PBEsol predicts that Zr2PdGa (P4/mmm) has a volume of 17.8 Å³/atom.

When HfS2 (phase not stated) is measured, the band gap is 1.96 eV (single crystal, 298 K, indirect, E perpendicular to c, optical transmission). HISS predicts that HfS2 (Pnma) has a calculated band gap of 1.76 eV.

LDA predicts that SnMo3Se8 (R-3) has a net moment of 0.18 μB/atom.

PBEsol+DMFT predicts that Ni2AgCuIn2 (P3m1, no. 156) (-3% biaxial strain in the (11-20) plane) has a largest lasting moment of a d shell in the paramagnet of 0.075 μB, a largest instantaneous moment of a d shell of 0.943 μB and a mass enhancement of the quasiparticles of 1.263.